DFT results

compound, symmetry, system, functional, remark, result
chalcopyrite SnBeAs₂, I-42d, "Al_Sn, 1 in every 8 substituted", mBJ, -, calculated widest gap near the Fermi level 1.197 eV; calculated gap between filled and empty levels 0.000 eV
scandium tantalum oxide (ScTaO₄), C2/m, "(001) slab, 13.0-Å-thick slab", PBEsol, -, ionization energy 6.8 eV
Sn2GeSiO8, Cmm2, "neutral O vacancy (site 3 of 4), 24-atom cell", LDA, -, mean outward shift of the defect site's first shell of neighbours -0.066 Å; largest shift of a host atom 0.364 Å
spinel CdAl2O4, Fd-3m, "neutral Al-on-Cd antisite, 28-atom cell", PBEsol, -, calculated widest gap near the Fermi level 2.574 eV; calculated gap between filled and empty levels 0.000 eV
ordered PdGe₀.₅Si₀.₅ (110), P4/mmm, 6.5-Å-thick slab, PBE, -, calculated band gap 0.0 eV
intermetallic TaCo₂Al, P4/mmm, -, PBE, doubtful, density of states within about 0.4 eV of the Fermi level 0.674 states/eV per atom
nickel silicide (NiSi), Pmmn, "(010) slab, 6.5-Å-thick slab", r²SCAN, -, density of states at the Fermi level 0.304 states/eV per atom
CsRbSiBrI5, Imm2, "(010) surface, 4.0 Å film", HSE06@PBE, -, ionization energy 6.1 eV